DFT results

We ran r2SCAN+rVV10 on one Bi atom on suspended single-layer 1H-MoS₂ with two vertically aligned S vacancies, one per face (as adsorbed) (remark: this method missed its lab check) and found that its normal distance to the central plane of the 2D layer is 2.28 Å. We ran r2SCAN+rVV10 on one Pt atom on free-standing monolayer 1H-MoS2 with two S vacancies, one in each face and as close as they can be (at the transition state for passing through) and found that its normal distance to the central plane of the 2D layer is 0.47 Å, its atoms-in-molecules (AIM) charge on Pt is -0.78 e, its Hirshfeld moment on Pt is 0.01 μB, its M_tot is 0 μB, its minimum Pt–Mo distance is 2.31 Å and its sheet distortion energy (E_dist) is 4.03 eV. When single Sn atom on suspended graphene with a hexavacancy (one C6 ring missing) whose 6 rim atoms are each saturated with one F (TS for passing through the sheet) is calculated with r2SCAN+rVV10 (remark: the highest hop lies on one face, not in the crossing), the normal distance to the central plane of the 2D layer is 1.76 Å, the atoms-in-molecules (AIM) charge on Sn is 1.27 e, the Hirshfeld moment on Sn is 0.00 μB, the M_tot is 0 μB, the minimum Sn–C distance is 2.16 Å and the minimum Sn–F distance is 2.19 Å. We ran r2SCAN+rVV10 on free-standing defect-free h-BN monolayer with one Li adatom, at 6% biaxial tensile strain (as adsorbed) (remark: this method missed its lab check) and found that its normal distance to the central plane of the 2D layer is 2.41 Å. We ran r2SCAN+rVV10 on one Ru atom on defect-free freestanding single-layer 1H-MoSe₂ (TS for passing through the sheet) and found that its normal distance to the central plane of the 2D layer is 0.00 Å, its atoms-in-molecules (AIM) charge on Ru is 0.10 e, its Hirshfeld moment on Ru is 0.41 μB, its M_tot is 2 μB, its minimum Ru–Mo distance is 2.38 Å and its minimum Ru–Se distance is 2.50 Å. We ran r2SCAN+rVV10 on 1T-SnS₂ monolayer, free-standing, with adjacent upper-face and lower-face S vacancies at minimum separation and one Zn atom (TS for passing through the sheet) and found that its normal distance to the central plane of the 2D layer is 0.38 Å, its atoms-in-molecules (AIM) charge on Zn is 0.29 e, its Hirshfeld moment on Zn is 0.00 μB, its M_tot is 0 μB, its minimum Zn–Sn distance is 2.45 Å and its sheet distortion energy (E_dist) is 1.95 eV. We ran r2SCAN+rVV10 on single Ni atom on free-standing monolayer 1H-MoTe₂ with a single Mo vacancy (in the ground-state configuration) and found that its normal distance to the central plane of the 2D layer is 0.00 Å, its atoms-in-molecules (AIM) charge on Ni is 0.06 e, its Hirshfeld moment on Ni is 0.00 μB, its M_tot is 0 μB and its minimum Ni–Te distance is 2.56 Å. We ran r2SCAN+rVV10 on Au adatom on freestanding pristine 1H-WSe₂ monolayer, biaxially stretched by 6% (as adsorbed) (remark: this method missed its lab check) and found that its normal distance to the central plane of the 2D layer is 3.57 Å. We ran r2SCAN+rVV10 on one Y atom on defect-free freestanding single-layer 1H-MoTe₂ (in the ground-state configuration) and found that its normal distance to the central plane of the 2D layer is 0.00 Å, its atoms-in-molecules (AIM) charge on Y is 1.55 e, its Hirshfeld moment on Y is 0.14 μB, its M_tot is 1 μB, its minimum Y–Mo distance is 2.66 Å and its minimum Y–Te distance is 2.80 Å. We ran r2SCAN+rVV10 on one Ag atom on free-standing graphene with a Stone-Wales defect (at the transition state for passing through) (remark: the atom heals the defect) and found that its normal distance to the central plane of the 2D layer is 0.20 Å, its atoms-in-molecules (AIM) charge on Ag is 0.62 e, its Hirshfeld moment on Ag is 0.01 μB, its M_tot is 1 μB, its minimum Ag–C distance is 1.93 Å and its sheet distortion energy (E_dist) is 8.06 eV. We ran r2SCAN+rVV10 on one Zr atom on free-standing graphene with a divacancy whose 4 rim atoms are each terminated by one H (as adsorbed) (remark: this method missed its lab check) and found that its normal distance to the central plane of the 2D layer is 1.08 Å. We ran r2SCAN+rVV10 on one Ga adatom on free-standing monolayer 1H-MoS₂ with a 21.8° pentagon-heptagon tilt boundary containing S-S bonds (TS for passing through the sheet) and found that its normal distance to the central plane of the 2D layer is 1.86 Å, its atoms-in-molecules (AIM) charge on Ga is 0.88 e, its Hirshfeld moment on Ga is 0.29 μB, its M_tot is 1 μB, its minimum Ga–S distance is 2.26 Å and its minimum Ga–Mo distance is 2.91 Å. When Ta (single atom) / free-standing pristine 1L 1T-HfSe₂ (TS for passing through the sheet) is calculated with r2SCAN+rVV10, the normal distance to the central plane of the 2D layer is 0.84 Å, the atoms-in-molecules (AIM) charge on Ta is 1.08 e, the Hirshfeld moment on Ta is 0.05 μB, the M_tot is 1 μB, the minimum Ta–Se distance is 2.39 Å and the minimum Ta–Hf distance is 2.81 Å. We ran r2SCAN+rVV10 on one Cs atom on free-standing graphene with a four-atom vacancy (one C plus its three nearest neighbours removed) whose 6 rim atoms each carry one H (as adsorbed) (remark: this method missed its lab check) and found that its normal distance to the central plane of the 2D layer is 2.80 Å. When one Ta atom on free-standing pristine monolayer 1T-TiS2 (at the transition state for passing through) is calculated with r2SCAN+rVV10, the normal distance to the central plane of the 2D layer is 0.79 Å, the atoms-in-molecules (AIM) charge on Ta is 1.56 e, the Hirshfeld moment on Ta is 0.02 μB, the M_tot is 1 μB, the minimum Ta–S distance is 2.27 Å and the minimum Ta–Ti distance is 2.70 Å. We ran r2SCAN+rVV10 on one Mo atom on free-standing pristine monolayer InSe (at the transition state for passing through) (remark: the top is a crossing of two electronic states; the highest hop lies on one face, not in the crossing) and found that its normal distance to the central plane of the 2D layer is 3.76 Å, its atoms-in-molecules (AIM) charge on Mo is 0.62 e, its minimum Mo–Se distance is 2.61 Å, its minimum Mo–In distance is 2.95 Å and its sheet distortion energy (E_dist) is 0.40 eV. When one W adatom on unsupported monolayer graphene bearing a divacancy in the 555-777 configuration (TS for passing through the sheet) is calculated with r2SCAN+rVV10, the normal distance to the central plane of the 2D layer is 0.02 Å, the atoms-in-molecules (AIM) charge on W is 1.79 e, the Hirshfeld moment on W is 1.05 μB, the M_tot is 2 μB, the minimum W–C distance is 1.94 Å and the sheet distortion energy (E_dist) is 9.25 eV. We ran r2SCAN+rVV10 on individual V atom on a substrate-free, vacancy-free h-BN single layer (TS for passing through the sheet) and found that its normal distance to the central plane of the 2D layer is 0.20 Å, its atoms-in-molecules (AIM) charge on V is 1.42 e, its Hirshfeld moment on V is 2.00 μB, its M_tot is 3 μB, its minimum V–N distance is 1.82 Å and its minimum V–B distance is 2.18 Å. When an isolated Rh atom on unsupported graphene with a divacancy whose rim has 4 C sites occupied by O (as adsorbed) is calculated with r2SCAN+rVV10 (remark: this method missed its lab check), the normal distance to the central plane of the 2D layer is 1.83 Å. When one Sc atom on suspended single-layer 1H-TaS₂ with two vertically aligned S vacancies, one per face (as adsorbed) is calculated with rev-vdW-DF2 (remark: the same calculation in r2SCAN+rVV10 missed its lab check), the normal distance to the central plane of the 2D layer is 2.33 Å. When lone Zn atom on a substrate-free h-BN monolayer with a four-atom hole left by taking out one B and its three nearest neighbours (as adsorbed) is calculated with r2SCAN+rVV10 (remark: this method missed its lab check), the normal distance to the central plane of the 2D layer is 2.45 Å. We ran r2SCAN+rVV10 on one Au atom on free-standing graphene with a six-atom hole (one ring) whose 6 rim atoms are replaced by O (where it lands) (remark: this method missed its lab check) and found that its normal distance to the central plane of the 2D layer is 2.34 Å. We ran r2SCAN+rVV10 on one Co atom on free-standing graphene with a 21.8° tilt boundary of pentagons and heptagons (at the transition state for passing through) and found that its normal distance to the central plane of the 2D layer is 0.19 Å, its atoms-in-molecules (AIM) charge on Co is 0.73 e, its Hirshfeld moment on Co is 1.00 μB, its M_tot is 1 μB, its minimum Co–C distance is 1.66 Å and its sheet distortion energy (E_dist) is 5.61 eV. When one V adatom on free-standing monolayer 1H-MoS₂ with a 21.8° pentagon-heptagon tilt boundary containing Mo-Mo bonds (as adsorbed) is calculated with r2SCAN+rVV10 (remark: this method missed its lab check), the normal distance to the central plane of the 2D layer is 1.54 Å. When one rhodium atom on an unsupported 1H-MoSe₂ monolayer with two neighbouring columns of selenium removed (TS for passing through the sheet) is calculated with r2SCAN+rVV10, the normal distance to the central plane of the 2D layer is 0.58 Å, the atoms-in-molecules (AIM) charge on Rh is -0.17 e, the Hirshfeld moment on Rh is 0.15 μB, the M_tot is 1 μB, the minimum Rh–Mo distance is 2.20 Å and the minimum Rh–Se distance is 2.62 Å. We ran r2SCAN+rVV10 on a single Cr atom on unsupported graphene with a 5-7-7-5 Stone-Wales defect (TS for passing through the sheet) (remark: the atom heals the defect) and found that its normal distance to the central plane of the 2D layer is 0.77 Å, its atoms-in-molecules (AIM) charge on Cr is 1.20 e, its Hirshfeld moment on Cr is 3.02 μB, its M_tot is 2 μB, its minimum Cr–C distance is 1.89 Å and its sheet distortion energy (E_dist) is 7.74 eV. We ran r2SCAN+rVV10 on a single H atom on freestanding pristine hexagonal 2L-SiO₂ (at its deepest site) and found that its d_⊥ from the sheet midplane is 0.03 Å, its partial charge on H (Bader) is 0.01 e, its magnetic moment in the PAW sphere of H is 0.38 μB, its minimum H(guest)–O(sheet) distance is 3.03 Å, its minimum H(guest)–Si(sheet) distance is 3.42 Å and its maximum atomic displacement Δr_max within the membrane is 0.03 Å. We ran r2SCAN+rVV10 on a single Ar atom on freestanding pristine hexagonal 2L-SiO₂ (at the bottom of the physisorption potential well) and found that its d_⊥ from the sheet midplane is 4.42 Å, its partial charge on Ar (Bader) is 0.00 e, its minimum Ar(guest)–O(sheet) distance is 3.47 Å, its maximum atomic displacement Δr_max within the membrane is 0.03 Å and its net spin magnetisation is 0.00 μB. When an isolated Ne atom on free-standing pristine single-layer 1H-WS₂ (at the bottom of the physisorption potential well) is calculated with r2SCAN+rVV10, the d_⊥ from the sheet midplane is 4.51 Å, the partial charge on Ne (Bader) is -0.01 e, the minimum Ne(guest)–S(sheet) distance is 3.47 Å, the maximum atomic displacement Δr_max within the membrane is 0.00 Å and the net spin magnetisation is 0.00 μB. When one hafnium atom on an unsupported 1H-WS₂ monolayer with two neighbouring columns of sulfur removed (TS for passing through the sheet) is calculated with r2SCAN+rVV10, the normal distance to the central plane of the 2D layer is 0.78 Å, the atoms-in-molecules (AIM) charge on Hf is 1.61 e, the Hirshfeld moment on Hf is 0.05 μB, the M_tot is 0 μB, the minimum Hf–S distance is 2.50 Å and the minimum Hf–W distance is 2.63 Å. We ran r2SCAN+rVV10 on Ir single atom on pristine InSe monolayer, free-standing (in the ground-state configuration) and found that its normal distance to the central plane of the 2D layer is 0.00 Å, its atoms-in-molecules (AIM) charge on Ir is -0.84 e, its Hirshfeld moment on Ir is 0.34 μB, its M_tot is 1 μB, its minimum Ir–Se distance is 2.71 Å and its minimum Ir–In distance is 2.75 Å. When one K atom on free-standing graphene with a divacancy whose 4 rim atoms are replaced by N and O in turn (at the transition state for passing through) is calculated with r2SCAN+rVV10 (remark: the top is a crossing of two electronic states), the normal distance to the central plane of the 2D layer is 0.00 Å, the atoms-in-molecules (AIM) charge on K is 0.82 e, the Hirshfeld moment on K is 0.00 μB, the M_tot is 0 μB, the minimum K–N distance is 2.23 Å and the minimum K–O distance is 2.27 Å.